1. Sc₂InAl₃N₆ [Amm2, no. 38], neutral Sc vacancy (site 1 of 2), 24-atom simulation cell, with respect to the elemental phases: DFT (PBEsol) (remark: doubtful: it includes the strain energy of another functional's geometry) formation enthalpy 9.3 eV
2. InGa₂Al₃As₆ [Pm, no. 6], neutral interstitial Cu, 24-atom simulation cell, with respect to the elemental phases: DFT-LDA (remark: doubtful: it includes the strain energy of another functional's geometry) formation enthalpy 1.6 eV
3. Ge₆Si [C2/m, no. 12], neutral Ge vacancy (site 2 of 6), 56-atom host supercell, Ge-rich regime: revPBE (remark: doubtful: it includes the strain energy of another functional's geometry) formation enthalpy 1.6 eV
4. SrAl₄O₇ [C2/c, no. 15], neutral Sr self-interstitial, 24-atom simulation cell, with respect to the elemental phases: DFT (PBEsol) formation enthalpy 2.0 eV
5. Ga₂TiO₅ [C2/c, no. 15], neutral O vacancy (site 3 of 3), 32-atom simulation cell, with respect to the elemental phases: DFT (PBEsol) (remark: doubtful: it includes the strain energy of another functional's geometry) formation enthalpy 4.9 eV
6. Al₄HfZrC₅ [R3m, no. 160], neutral Al vacancy (site 1 of 4), 33-atom simulation cell, with respect to the elemental phases: DFT (PBEsol) formation enthalpy 5.9 eV
7. NbWSe₄ [P6̄m2, no. 187], neutral Se vacancy (next to 3 Nb), 24-atom simulation cell, with respect to the elemental phases: r2SCAN+D3(BJ) formation enthalpy 2.5 eV
8. TiSn3S6Se2 [Cm], neutral S-on-Se antisite (next to 3 Sn), 24-atom cell, from the pure elements: DFT (PBE) formation enthalpy 0.0 eV
9. LiB₄Ge [Pmmm, no. 47], neutral B vacancy (site 2 of 2), 24-atom simulation cell, with respect to the elemental phases: DFT-LDA (remark: doubtful: it includes the strain energy of another functional's geometry) formation enthalpy 1.0 eV
10. BaTiO₃ [Amm2, no. 38], neutral O vacancy (next to 2 Ti), 30-atom simulation cell, with respect to the elemental phases: DFT (PBEsol) formation enthalpy 5.6 eV
11. Ga₇PAs₅Sb [Cm, no. 8], neutral P on the As site (site 3 of 5), 42-atom simulation cell, with respect to the elemental phases: PET-MAD-S 1.6 (machine-learned potential) formation enthalpy -0.1 eV
12. ordered Ge₀.₃₇₅Si₀.₆₂₅ [P3m1, no. 156], neutral Si vacancy (site 4 of 5), 32-atom host supercell, Si-rich regime: r2SCAN meta-GGA (remark: doubtful: it includes the strain energy of another functional's geometry) formation enthalpy 2.8 eV